Calculated properties

harmonic transition-state theory on optB88-vdW//rev-vdW-DF2 run on reaction Ru(tmm)* + O* → Ru(CH2C(CH)CH2)* + OH* on Ru(10-11), tmm: trimethylenemethane (remark: the same calculation in rev-vdW-DF2 missed its lab check on barriers) finished: log10 of the forward rate constant in s⁻¹ at 200 °C, per site at unit coverages = -0.9, log10 of the forward rate constant in s⁻¹ at 300 °C, per site at unit coverages = 1.5, log10 of the forward rate constant in s⁻¹ at 400 °C, per site at unit coverages = 3.2, log10 of the reverse rate coefficient in s⁻¹ per surface site at 300 °C, for unit coverages of the reacting species = 4.5
harmonic transition-state theory on optB88-vdW//rev-vdW-DF2 run on the reaction CH3CO* + O* → CH2CO* + OH* on Mo(110) (remark: the same calculation in rev-vdW-DF2 missed its lab check on barriers) finished: log10 of the forward rate constant in s⁻¹ at 200 °C, per site at unit coverages = -2.3, log10 of the forward rate constant in s⁻¹ at 300 °C, per site at unit coverages = 0.3, log10 of the forward rate constant in s⁻¹ at 400 °C, per site at unit coverages = 2.0, log10 of the reverse rate coefficient in s⁻¹ per surface site at 300 °C, for unit coverages of the reacting species = 8.7